We ran r2SCAN on the 57Fe Mössbauer spectrum of Ti2Fe2Co2GaAl [P-4m2] and found that its isomer shift against α-iron (Fe) is 0.10 mm/s, its quadrupole splitting (Fe) is 0.00 mm/s, its field gradient Vzz (Fe) is 0.009 ×10²¹ V/m² and its field gradient's asymmetry (Fe) is 0.89.
We ran r2SCAN on the 57Fe Mössbauer spectrum of FeNiAs6 [C2/m] and found that its isomer shift against α-iron (Fe) is 0.15 mm/s, its quadrupole splitting (Fe) is -0.27 mm/s, its field gradient Vzz (Fe) is -1.63 ×10²¹ V/m² and its field gradient's asymmetry (Fe) is 0.28.
We ran r2SCAN+rVV10 on the 57Fe Mössbauer parameters of monoclinic C14H16B2FeO4 [C2/m, no. 12] and found that its isomer shift against α-iron (Fe) is 0.41 mm/s, its quadrupole splitting (Fe) is 1.88 mm/s, its field gradient Vzz (Fe) is 11.2 ×10²¹ V/m² and its field gradient's asymmetry (Fe) is 0.29.
We ran r2SCAN on the 57Fe Mössbauer spectrum of TiFeGe [I4/mmm] and found that its isomer shift against α-iron (Fe) is 0.21 mm/s, its quadrupole splitting (Fe) is -0.45 mm/s, its field gradient Vzz (Fe) is -2.63 ×10²¹ V/m², its field gradient's asymmetry (Fe) is 0.47 and its spin moment in atomic sphere (Fe) is 2.74 μB.